Co1 Hf1 Ru1 Sc1 in F$\bar{4}$3m, No. 216 by PBEsol (remark: without LO-TO splitting) => top optical phonon 254 cm-1
In1 N4 Sc2 Y1 in P4mm, No. 99 by PBEsol on HSE06 bands with spin–orbit coupling (remark: doubtful) => electron mobility at 300 K (along c) 0.314 cm²/(V s), electron mobility at 300 K (normal to the strained plane) 0.314 cm²/(V s), hole mobility at 300 K (along c) 11.28 cm²/(V s), hole mobility at 300 K (normal to the strained plane) 11.28 cm²/(V s)
Al2 Mn1 Te4 in I$\bar{4}$2m, No. 121 by HSE06 => lattice constant a 5.957 Å, lattice constant c 12.66 Å, density 4.576 g/cm³, mean distance to the nearest neighbour 2.658 Å, shortest distance from Te to its first shell of neighbours 2.642 Å, longest distance from Te to its first shell of neighbours 2.756 Å
CuAg3Si2Se6 in P1, at 0.5 GPa by DD-r2SCANH => computed band gap 1.73 eV
O4 Ta1 V1 in F222, No. 22 by r2SCAN (remark: not the ground state) => volume 12.1 Å³/atom
Al3 Rh1 Ru2 in Cmmm, No. 65, fixed Ru$_{2}$NiAl$_{3}$ cell by r2SCAN => density of states within about 0.2 eV of the Fermi level 0.556 states/eV per atom
As1 I1 Zn2 in I$\bar{4}$2d, No. 122 by r2SCAN+D3(BJ) => computed band gap 1.87 eV
Al4 Ga1 Sb5 in Cm, No. 8 by r2SCAN+rVV10+SOC => computed band gap 1.04 eV; vs observed: Al0.8Ga0.2Sb (alloy, F-43m): band gap 1.49 eV (300 K, cast ingot, p-type 8.6e17 to 2.8e18 cm-3, optical)
Hf3 N3 Nb1 in R3m, No. 160 by SevenNet-0 (machine-learned potential) => energy of formation -1.32 eV/atom
Co4 Ge3 Ti1 in I4/mmm, No. 139 by optB88-vdW => net moment 0.32 μB/atom
Nb3 Se1 in Pm$\bar{3}$n, No. 223 by HSE06 (remark: without LO-TO splitting) => top optical phonon 293 cm-1
Si7 Sn1 in Cm, No. 8, under biaxial strain of +0.8% in the (001) plane by GFN1-xTB (tight binding) => lowest optical phonon at the zone centre (negative if imaginary) 58.43 cm⁻¹
Au1 In1 Te4 in C2/m, No. 12, +3% biaxial strain parallel to (001), zero out-of-plane strain by v2-sregTM => density of states within about 0.2 eV of the Fermi level 0.516 states/eV per atom
Mg1 Sn2 in R32, No. 155, fixed MgIn$_{2}$ cell by r2SCAN => Drude plasma energy (mean over directions) 7.943 eV, Drude plasma energy (in the basal plane) 8.511 eV, resistivity times mean free path, ρλ (mean over directions) 9.263 10⁻¹⁶ Ω m², resistivity times mean free path, ρλ (in the basal plane) 8.579 10⁻¹⁶ Ω m²
Cs2Na2SeTe in P4mm by LAK => energy of formation -1.23 eV/atom
Pd1 Ru1 Si2 Y1 in I$\bar{4}$m2, No. 119 by r2SCAN+SOC => density of states within about 0.2 eV of the Fermi level 0.430 states/eV per atom
YSc2In3N6 in P-3m1 by PBEsol => elastic constant C13 97.25 GPa, elastic constant C33 360.8 GPa, elastic constant C44 103.5 GPa, Poisson's ratio (Hill average) 0.243, longitudinal speed of sound in a polycrystal 7.085 km/s, transverse speed of sound in a polycrystal 4.126 km/s
ZnCrF6 in R-3, -2.4% uniaxial strain along [0001] by r2SCAN (remark: without LO-TO splitting) => top optical phonon 649 cm-1
BeMg3Se4 in I-42m, on the lattice of BeMg3S4 by TASK => computed smallest direct gap 4.322 eV
Hg1 Pb1 S4 Sn1 Zn1 in Pmm2, No. 25 by SevenNet-l3i5 (machine-learned potential) => highest zone-centre vibration of the computed cell 255.6 cm⁻¹
Cu4 S2 Se1 Sn2 Te3 in P1, No. 1 by r2SCAN => mean distance from Te to its 4 nearest neighbours 2.624 Å
Ba2Zn4Bi3P in C222, +3% biaxial strain in the (001) plane by r2SCAN => lowest optical phonon at the zone centre (negative if imaginary) 27.75 cm⁻¹
Sc3Zr2TiCo6 in Cmmm, -2.4% biaxial strain in the (001) plane by PET-OMat-S (machine-learned potential) => energy relative to the unstrained cell 11.27 meV/atom, mean in-plane stress, positive in tension -4.682 GPa
Ba2BiSbO6 in R-3, +2% biaxial strain in the (0001) plane, other dimensions held by PET-OMAD-S (machine-learned potential) => energy relative to the unstrained cell 10.86 meV/atom, mean in-plane stress, positive in tension 5.293 GPa